{"compound": "a free-standing (110) film of 2 cation layers cut from non-polar orthorhombic (Pbcn) HfO2", "system": "indexed on a 4.9 × 5.7 × 5.2 Å cell, bare", "method": "r2SCAN on r2SCAN+rVV10 geometries", "remark": "not checked against measurements", "surface formation energy (mean of both faces) [J/m2]": 1.52, "energy with respect to the bulk monoclinic (P21/c) phase [meV per cation]": 1024.3, "energy of the parent bulk crystal relative to the bulk monoclinic (P21/c) phase [meV per cation]": 92.7, "magnitude of the vacuum-level offset between the two faces [eV]": 0.00}
{"compound": "freestanding (-111)-oriented monoclinic Hf0.5Zr0.5O2 (P21/c) thin film with a thickness of 5 cation layers", "system": "4 HF adsorbed on each side of the slab per 44 Å² cell, alternating Hf and Zr cation planes", "method": "LDA on r2SCAN+rVV10 geometries", "remark": "not checked against measurements", "surface formation energy (mean of both faces, relative to the crystal and free HF at 0 K) [J/m2]": -1.33, "formation energy relative to monoclinic P21/c bulk and gas-phase HF at 0 K [meV per cation]": -364.7, "binding energy per adsorbed HF relative to the pristine film (negative for favorable binding) [eV]": -1.832}
{"compound": "slab model of the tetragonal ZrO2 (110) surface (P42/nmc, free-standing, 6 cation layers)", "system": "O exchanged for NH on both surfaces at 1 per 26 Å² each, indexed to lattice parameters 3.6, 3.6 and 5.2 Å", "method": "PBEsol on r2SCAN+rVV10 geometries", "remark": "not checked against measurements; it may have no barrier to the lower form; only metastable", "surface formation energy (mean of both faces, relative to the crystal and free NH3 and H2O at 0 K) [J/m2]": 2.38, "energy above the monoclinic bulk (space group P21/c), with NH3 and H2O referenced to the free molecules at 0 K [meV per cation]": 734.9, "total-energy change per substitution of NH for O on the bare film, with uptake of NH3 and release of H2O (negative when energetically favoured) [eV]": 0.924}